DFT results

Compound, Space group, Case, Theory, Remark, Result
Pb₃C₂Ge, "Pm, monoclinic", -, DFT-PBE, -, E_form 1.15 eV atom⁻¹
MgMnSc4Se8, F-43m, -, PET-OMat-S (machine-learned potential), without LO-TO splitting, maximum zone-center phonon frequency (no LO-TO splitting) 285 1/cm
AgIn₄ intermetallic, "P-6m2, hexagonal", -, SevenNet-l3i5 (machine-learned potential), -, volume per atom 25.4 A^3/atom
2H-InAs, -, "(0001) biaxial strain, ε = -3%", GFN1-xTB (tight binding), -, elastic strain energy 13.57 meV atom⁻¹; mean in-plane stress (negative in compression) -2.601 GPa
Co4Hf4Ge7, I4/mmm, -, DFT-PBE, -, a 13.20 angstrom; c-axis lattice parameter 5.211 angstrom
Rb4GaVF12, P-3m1, +1.5% uniaxial strain along [0001], DFT-PBEsol, doubtful, ⟨ε∞⟩ 2.243
Sn3S2Se4, P3m1, +1.5% uniaxial strain along [1-100], r2SCAN+D3(BJ), -, elastic strain energy 1.801 meV atom⁻¹; uniaxial stress (tension positive) 1.549 GPa
CdSnSi2O7, C2, -, DFT-PBEsol, -, theoretical Eg^dir 2.964 eV